compound, space group, case, method, remark, result
NbWMo, I4mm, "(110) surface plane, 11.2 Å slab", r2SCAN, doubtful, DOS near E_F (about ±0.2 eV) 0.635 states/eV per atom
Pt3Cu, R-3m, -, r2SCAN, -, DOS near E_F (about ±0.2 eV) 1.119 states/eV per atom; average band velocity magnitude at E_F 4.291 10⁵ m/s
Ti2TaCo3, Imma, "(001) surface, 17.6 Å film", r2SCAN, -, DOS near E_F (about ±0.2 eV) 0.831 states/eV per atom
Mo2Cr, P-3m1, "(0001) surface, 13.2 Å film", LDA, -, DOS near E_F (about ±0.2 eV) 0.910 states/eV per atom
TiNbVIr, F-43m, -, r2SCAN, -, DOS near E_F (about ±0.2 eV) 0.657 states/eV per atom; average band velocity magnitude at E_F 4.211 10⁵ m/s
MgLaSn, P4/nmm, -, HISS, -, DOS near E_F (about ±0.2 eV) 0.680 states/eV per atom
Y5Ru4Ni, P4/mmm, "(101) surface, 9.9 Å film", PBEsol, -, DOS near E_F (about ±0.2 eV) 0.809 states/eV per atom
ScAu8Ag2, -, "(100) film, about 14 Å thick (on the ordered crystal's own axes), with Li for the outermost Ag", vdW-DF-cx, doubtful, DOS near E_F (about ±0.2 eV) 0.258 states/eV per atom
La3GeS2, Immm, "(001) surface plane, 12.5 Å slab", r2SCAN+rVV10, -, DOS near E_F (about ±0.2 eV) 0.340 states/eV per atom
NbV6Mo2, C2/m, "(001) surface plane, 8.7 Å slab", r2SCAN, -, DOS near E_F (about ±0.2 eV) 1.319 states/eV per atom
CaAuIn2, Cmcm, "(001) surface plane, 11.3 Å slab", HSE06, -, DOS near E_F (about ±0.2 eV) 0.534 states/eV per atom
La3Pd, -, "(100) slab, thickness ~7 Å, Y replacing the outermost La atoms", HSE06, -, DOS near E_F (about ±0.2 eV) 0.908 states/eV per atom
CrB-type SrGe, Cmcm, -, PBEsol, -, DOS near E_F (about ±0.2 eV) 0.396 states/eV per atom; average band velocity magnitude at E_F 4.234 10⁵ m/s
LaScIn, P4/nmm, "(100) surface plane, 9.4 Å slab", MS-PBEl, "doubtful: the cells may differ in a second way, such as a distortion that only some of them made, so their differences needn't come from the stated change", DOS near E_F (about ±0.2 eV) 1.376 states/eV per atom
NiCuAl2, Fm-3m, -, LDA, -, DOS near E_F (about ±0.2 eV) 0.226 states/eV per atom; average band velocity magnitude at E_F 10.37 10⁵ m/s
MgScGa, P63/mmc, "(10-10) surface plane, 12.3 Å slab", HSE06, doubtful, DOS near E_F (about ±0.2 eV) 0.666 states/eV per atom